r²SCAN gives CaMg₆Zr (P6̄m2) a Zr quadrupolar coupling constant CQ (absolute value) of 26.0 MHz and a highest nuclear quadrupole resonance frequency of zirconium of 7.81 MHz. r²SCAN gives La3CoGe (P21/m) a Ge quadrupolar coupling constant CQ (absolute value) of 11.4 MHz and a highest nuclear quadrupole resonance frequency of germanium of 1.87 MHz. r²SCAN gives Sc₆GaSb₂ (P6̄2m) a Sb quadrupolar coupling constant CQ (absolute value) of 18.4 MHz and a highest nuclear quadrupole resonance frequency of antimony of 5.51 MHz. r2SCAN+U gives AlTi₂O₅ (Cmcm) a Ti quadrupolar coupling constant CQ (absolute value) of 24.4 MHz and a highest nuclear quadrupole resonance frequency of titanium of 5.03 MHz. r2SCAN+rVV10 gives CsCuHfTe₂Se (P2₁/m) a Cu quadrupolar coupling constant CQ (absolute value) of 10.5 MHz, a highest nuclear quadrupole resonance frequency of copper of 5.28 MHz, a Vzz(Hf) of -9.42 ×10²¹ V/m², an EFG asymmetry parameter η at the Hf site of 0.27, a Hf quadrupolar coupling constant CQ (absolute value) of 768 MHz and a highest nuclear quadrupole resonance frequency of hafnium of 163 MHz. r²SCAN predicts that BaPtZn2 (R-3m) has a Zn quadrupolar coupling constant CQ (absolute value) of 29.8 MHz and a highest nuclear quadrupole resonance frequency of zinc of 8.94 MHz. r2SCAN+rVV10 predicts that KInBr₄ (Pnna) has an In quadrupolar coupling constant CQ (absolute value) of 67.2 MHz and a highest nuclear quadrupole resonance frequency of indium of 11.1 MHz. r2SCAN+rVV10 gives Ba₂CaTe₃ (P3̄m1) a Ca quadrupolar coupling constant CQ (absolute value) of 0.496 MHz and a highest nuclear quadrupole resonance frequency of calcium of 0.106 MHz. r²SCAN predicts that CsRbAlF₆ (P3m1) has a Rb quadrupolar coupling constant CQ (absolute value) of 4.57 MHz, a highest nuclear quadrupole resonance frequency of rubidium of 2.28 MHz, a Vzz(Al) of 0.24 ×10²¹ V/m², an EFG asymmetry parameter η at the Al site of 0.00, an Al quadrupolar coupling constant CQ (absolute value) of 0.841 MHz and a highest nuclear quadrupole resonance frequency of aluminum of 0.252 MHz. r²SCAN gives TaNb₂B₆ (P6/mmm) a Nb quadrupolar coupling constant CQ (absolute value) of 36.9 MHz and a highest nuclear quadrupole resonance frequency of niobium of 6.15 MHz. r2SCAN+rVV10 gives Ba2Sc2Si2O (I4/mmm) an O quadrupolar coupling constant CQ (absolute value) of 0.377 MHz and a highest nuclear quadrupole resonance frequency of oxygen of 0.113 MHz. r2SCAN+U gives KPu₂Cl₆ (P3̄1m) a Cl quadrupolar coupling constant CQ (absolute value) of 7.05 MHz and a highest nuclear quadrupole resonance frequency of chlorine of 3.55 MHz. r²SCAN gives Ca₂Pt₄ZnGe₃ (P4̄m2) a Zn quadrupolar coupling constant CQ (absolute value) of 3.08 MHz and a highest nuclear quadrupole resonance frequency of zinc of 0.923 MHz. r²SCAN predicts that Na₂Hf(PO₄)₂ (P3̄) has a Hf quadrupolar coupling constant CQ (absolute value) of 430 MHz, a highest nuclear quadrupole resonance frequency of hafnium of 92.2 MHz, a Vzz(P) of -3.25 ×10²¹ V/m² and an EFG asymmetry parameter η at the P site of 0.00. r2SCAN+rVV10 gives SbSI (Pnma) a S quadrupolar coupling constant CQ (absolute value) of 9.62 MHz, a highest nuclear quadrupole resonance frequency of sulfur of 5.38 MHz, a Vzz(I) of -28.3 ×10²¹ V/m², an EFG asymmetry parameter η at the I site of 0.77, an I quadrupolar coupling constant CQ (absolute value) of 471 MHz and a highest nuclear quadrupole resonance frequency of iodine of 130 MHz. r²SCAN gives Mg₂InSn₃ (Cmmm) an In quadrupolar coupling constant CQ (absolute value) of 116 MHz and a highest nuclear quadrupole resonance frequency of indium of 18.7 MHz. r2SCAN+U predicts that CrSbPoO6 (P-31c) has an O quadrupolar coupling constant CQ (absolute value) of 5.80 MHz and a highest nuclear quadrupole resonance frequency of oxygen of 1.61 MHz. r2SCAN+rVV10 predicts that Y₃AlS (Pnma) has a S quadrupolar coupling constant CQ (absolute value) of 1.18 MHz and a highest nuclear quadrupole resonance frequency of sulfur of 0.627 MHz. r²SCAN predicts that GdNiAl (P-62m) has an Al quadrupolar coupling constant CQ (absolute value) of 3.54 MHz and a highest nuclear quadrupole resonance frequency of aluminum of 1.01 MHz. r²SCAN predicts that ZrCrAs (P6̄2m) has a Cr quadrupolar coupling constant CQ (absolute value) of 3.90 MHz and a highest nuclear quadrupole resonance frequency of chromium of 1.96 MHz. r²SCAN gives SrZn6Ga2 (P4/mmm) a Ga quadrupolar coupling constant CQ (absolute value) of 18.1 MHz and a highest nuclear quadrupole resonance frequency of gallium of 9.06 MHz. r²SCAN predicts that LiTaO₂ (P6₃/mmc) has a Ta quadrupolar coupling constant CQ (absolute value) of 1133 MHz, a highest nuclear quadrupole resonance frequency of tantalum of 243 MHz, a Vzz(O) of -1.39 ×10²¹ V/m², an EFG asymmetry parameter η at the O site of 0.00, an O quadrupolar coupling constant CQ (absolute value) of 0.859 MHz and a highest nuclear quadrupole resonance frequency of oxygen of 0.258 MHz. r²SCAN predicts that paracostibite CoSbS has a Sb quadrupolar coupling constant CQ (absolute value) of 487 MHz, a highest nuclear quadrupole resonance frequency of antimony of 145 MHz, a Vzz(S) of 5.30 ×10²¹ V/m², an EFG asymmetry parameter η at the S site of 0.41, a S quadrupolar coupling constant CQ (absolute value) of 8.90 MHz and a highest nuclear quadrupole resonance frequency of sulfur of 4.57 MHz. r²SCAN gives ZrTiSb (I4/mmm) a Ti quadrupolar coupling constant CQ (absolute value) of 17.5 MHz, a highest nuclear quadrupole resonance frequency of titanium of 3.76 MHz, a Vzz(Sb) of 1.22 ×10²¹ V/m², an EFG asymmetry parameter η at the Sb site of 0.28, a Sb quadrupolar coupling constant CQ (absolute value) of 16.1 MHz and a highest nuclear quadrupole resonance frequency of antimony of 4.75 MHz. r²SCAN gives Ba₂Pt₂In (Immm) an In quadrupolar coupling constant CQ (absolute value) of 190 MHz and a highest nuclear quadrupole resonance frequency of indium of 31.0 MHz. r²SCAN predicts that Sr₂Ag₃Zn₄Ga (P4̄m2) has a Ga quadrupolar coupling constant CQ (absolute value) of 12.0 MHz and a highest nuclear quadrupole resonance frequency of gallium of 6.02 MHz. r²SCAN predicts that Na₂ZnS₂ (Ibam) has a Zn quadrupolar coupling constant CQ (absolute value) of 3.36 MHz, a highest nuclear quadrupole resonance frequency of zinc of 0.983 MHz, a Vzz(S) of -6.14 ×10²¹ V/m², an EFG asymmetry parameter η at the S site of 0.26, a S quadrupolar coupling constant CQ (absolute value) of 10.3 MHz and a highest nuclear quadrupole resonance frequency of sulfur of 5.21 MHz. r²SCAN gives YAg₂Al₂ (I4/mmm) an Al quadrupolar coupling constant CQ (absolute value) of 2.81 MHz and a highest nuclear quadrupole resonance frequency of aluminum of 0.842 MHz. r²SCAN predicts that SrZnAs₂ (Pnma) has a Zn quadrupolar coupling constant CQ (absolute value) of 3.36 MHz and a highest nuclear quadrupole resonance frequency of zinc of 0.965 MHz. r²SCAN gives Sr₂CuGaO₃S (P4/nmm) a Ga quadrupolar coupling constant CQ (absolute value) of 7.30 MHz, a highest nuclear quadrupole resonance frequency of gallium of 3.65 MHz, a Vzz(S) of 1.86 ×10²¹ V/m², an EFG asymmetry parameter η at the S site of 0.00, a S quadrupolar coupling constant CQ (absolute value) of 3.11 MHz and a highest nuclear quadrupole resonance frequency of sulfur of 1.56 MHz. r²SCAN gives Ti₂CuAl₃ (R3̄m) a Cu quadrupolar coupling constant CQ (absolute value) of 8.46 MHz, a highest nuclear quadrupole resonance frequency of copper of 4.23 MHz, a Vzz(Al) of -0.61 ×10²¹ V/m², an EFG asymmetry parameter η at the Al site of 0.54, an Al quadrupolar coupling constant CQ (absolute value) of 2.16 MHz and a highest nuclear quadrupole resonance frequency of aluminum of 0.616 MHz. r²SCAN predicts that Hf6ZrAl (Amm2) has an Al quadrupolar coupling constant CQ (absolute value) of 2.65 MHz and a highest nuclear quadrupole resonance frequency of aluminum of 0.790 MHz.